## Sn$_{2}$Au$_{3}$Ge$_{2}$(001) (C2/m), 12.5 Å thick film
rev-vdW-DF2 results
remark: doubtful
density of electronic states g(E) within roughly 0.2 eV on either side of the Fermi level: 0.485 states/eV per atom

## Zn$_{4}$Cu$_{4}$Ca(101) (I4/m), 3.8 Å thick film
DFT-HSE06 results
remark: doubtful
density of electronic states g(E) within roughly 0.2 eV on either side of the Fermi level: 0.163 states/eV per atom

## NiNaO$_{2}$(100) (Pmmn), 8.4 Å thick film
DFT-PBEsol results
density of electronic states g(E) within roughly 0.2 eV on either side of the Fermi level: 0.580 states/eV per atom
spin polarisation of the electronic states near the Fermi level: -47.16 %
maximum local spin moment: 1.384 Bohr magnetons

## V$_{2}$NiSe$_{4}$(010) (C2/m), 5.0 Å thick film
DFT (LDA) results
density of electronic states g(E) within roughly 0.2 eV on either side of the Fermi level: 0.634 states/eV per atom

## HfSc$_{4}$N$_{4}$ (R$\bar{3}$m)
DFT-r2SCAN results
density of electronic states g(E) within roughly 0.2 eV on either side of the Fermi level: 0.358 states/eV per atom
Voigt–Reuss–Hill shear modulus: 99.95 GPa
Young's modulus E in the Hill approximation: 249.3 GPa
elastic constant C$_{11}$: 378.8 GPa
elastic constant C$_{12}$: 86.81 GPa
elastic constant C$_{13}$: 64.45 GPa

## Rh$_{3}$IrMg$_{4}$(10$\bar{1}$0) (R$\bar{3}$m), 3.8 Å thick film
DFT-HSE06 results
density of electronic states g(E) within roughly 0.2 eV on either side of the Fermi level: 0.526 states/eV per atom

## ordered Hf$_{0.5}$Ti$_{1.5}$CAs(11$\bar{2}$0) (P3m1), 6.4 Å thick film
DFT-r2SCAN results
density of electronic states g(E) within roughly 0.2 eV on either side of the Fermi level: 0.594 states/eV per atom

## Mo$_{4}$C$_{3}$(11$\bar{2}$0) (R3m), 6.0 Å thick film
DFT-PBEsol results
density of electronic states g(E) within roughly 0.2 eV on either side of the Fermi level: 0.627 states/eV per atom

## CoHf$_{2}$Ge$_{2}$(100) (P4/mbm), 12.4 Å thick film
DFT-PBEsol results
density of electronic states g(E) within roughly 0.2 eV on either side of the Fermi level: 0.422 states/eV per atom

## PdTi$_{5}$ (Cmmm)
DFT-r2SCAN results
density of electronic states g(E) within roughly 0.2 eV on either side of the Fermi level: 1.237 states/eV per atom

## WMoCr, (100) film, about 9 Å thick (on the ordered crystal's own axes), with Fe for the outermost Cr
DFT-r2SCAN results
density of electronic states g(E) within roughly 0.2 eV on either side of the Fermi level: 0.710 states/eV per atom
spin polarisation of the electronic states near the Fermi level: -8.28 %
maximum local spin moment: 2.401 Bohr magnetons

## ZnIrMnTi, thin (110)-oriented layer, ≈8 Å thick, Ti → Zr substitution at the outermost Ti sites
DFT-PBEsol results
density of electronic states g(E) within roughly 0.2 eV on either side of the Fermi level: 0.852 states/eV per atom
spin polarisation of the electronic states near the Fermi level: -54.85 %
maximum local spin moment: 3.130 Bohr magnetons

## Au2Cu (Pnma), (100) surface, 8.3 Å film
optPBE-vdW results
density of electronic states g(E) within roughly 0.2 eV on either side of the Fermi level: 0.322 states/eV per atom

## V7Pt (I4/mmm), (100) surface, 10.5 Å film
r²SCAN+SOC results
density of electronic states g(E) within roughly 0.2 eV on either side of the Fermi level: 0.922 states/eV per atom

## PdNb$_{2}$ (Fmmm)
optB86b-vdW results
density of electronic states g(E) within roughly 0.2 eV on either side of the Fermi level: 0.726 states/eV per atom
⟨v$_{F}$⟩: 5.040 10⁵ m/s

## Ag$_{2}$H$_{2}$F$_{5}$(010) (Immm), 9.6 Å thick film
DFT-r2SCAN results
density of electronic states g(E) within roughly 0.2 eV on either side of the Fermi level: 0.563 states/eV per atom